r2SCAN gives Ga4LaPt6 (No. 187) an average partial charge on lanthanum by Bader partitioning of 1.68 e, an average partial charge on platinum by Bader partitioning of -0.74 e and an average partial charge on gallium by Bader partitioning of 0.69 e.

r2SCAN gives MnNiPdS4 (No. 74) an average partial charge on nickel by Bader partitioning of 0.74 e, an average partial charge on manganese by Bader partitioning of 1.29 e, an average partial charge on palladium by Bader partitioning of 0.32 e and an average partial charge on sulfur by Bader partitioning of -0.59 e.

r2SCAN predicts that Ag7TeSe3 (Cm) has an average partial charge on silver by Bader partitioning of 0.29 e, an average partial charge on tellurium by Bader partitioning of -0.30 e and an average partial charge on selenium by Bader partitioning of -0.58 e.

r2SCAN predicts that Cr3IrNb2 (No. 194) has an average partial charge on niobium by Bader partitioning of 0.93 e, an average partial charge on chromium by Bader partitioning of 0.08 e and an average partial charge on iridium by Bader partitioning of -2.10 e.

r2SCAN predicts that Al2NaO12P3Rb2 (No. 14) has an average partial charge on rubidium by Bader partitioning of 0.90 e, an average partial charge on sodium by Bader partitioning of 0.89 e, an average partial charge on aluminum by Bader partitioning of 2.60 e, an average partial charge on phosphorus by Bader partitioning of 3.89 e and an average partial charge on oxygen by Bader partitioning of -1.63 e.

r2SCAN gives As2GaK2Li (No. 64) an average partial charge on potassium by Bader partitioning of 0.75 e, an average partial charge on lithium by Bader partitioning of 0.87 e, an average partial charge on gallium by Bader partitioning of 0.56 e and an average partial charge on arsenic by Bader partitioning of -1.46 e.

r²SCAN+rVV10 predicts that tin(II) tetrachloroaluminate (No. 15) has an average partial charge on aluminum by Bader partitioning of 2.46 e, an average partial charge on tin by Bader partitioning of 1.40 e and an average partial charge on chlorine by Bader partitioning of -0.79 e.

r2SCAN gives Co6ErGe6 (No. 191) an average partial charge on erbium by Bader partitioning of 1.56 e, an average partial charge on cobalt by Bader partitioning of -0.15 e and an average partial charge on germanium by Bader partitioning of -0.11 e.

r²SCAN+rVV10 gives bismuth telluride (No. 160) an average partial charge on bismuth by Bader partitioning of 0.78 e and an average partial charge on tellurium by Bader partitioning of -0.52 e.

r²SCAN+rVV10 gives Au2ClI3K6 (No. 12) an average partial charge on potassium by Bader partitioning of 0.82 e, an average partial charge on gold by Bader partitioning of -0.81 e, an average partial charge on iodine by Bader partitioning of -0.81 e and an average partial charge on chlorine by Bader partitioning of -0.87 e.

r²SCAN+rVV10 gives LiNpS4Y (No. 74) an average partial charge on lithium by Bader partitioning of 0.91 e, an average partial charge on yttrium by Bader partitioning of 2.03 e, an average partial charge on neptunium by Bader partitioning of 2.06 e and an average partial charge on sulfur by Bader partitioning of -1.25 e.

r²SCAN+rVV10 predicts that BeLaRbSe3 (No. 63) has an average partial charge on rubidium by Bader partitioning of 0.82 e, an average partial charge on lanthanum by Bader partitioning of 1.85 e, an average partial charge on beryllium by Bader partitioning of 1.61 e and an average partial charge on selenium by Bader partitioning of -1.42 e.

r2SCAN predicts that Ca10Al6Si13N30 (P1) has an average partial charge on calcium by Bader partitioning of 1.50 e, an average partial charge on aluminum by Bader partitioning of 2.49 e, an average partial charge on silicon by Bader partitioning of 3.16 e and an average partial charge on nitrogen by Bader partitioning of -2.37 e.

r2SCAN gives Be2H8MgSr (No. 147) an average partial charge on strontium by Bader partitioning of 1.58 e, an average partial charge on magnesium by Bader partitioning of 1.70 e, an average partial charge on beryllium by Bader partitioning of 1.63 e and an average partial charge on hydrogen by Bader partitioning of -0.82 e.

r2SCAN gives WNi6Ag (P4/mmm) an average partial charge on tungsten by Bader partitioning of 0.88 e, an average partial charge on nickel by Bader partitioning of -0.12 e and an average partial charge on silver by Bader partitioning of -0.17 e.

r²SCAN+rVV10 gives C3H2CuN7 (No. 14) an average partial charge on copper by Bader partitioning of 0.80 e, an average partial charge on carbon by Bader partitioning of 1.08 e, an average partial charge on nitrogen by Bader partitioning of -0.68 e and an average partial charge on hydrogen by Bader partitioning of 0.37 e.